FeRu2In (space group R-3m, #166)
functional: PBEsol+SOC
net magnetization: 0.00 μB per atom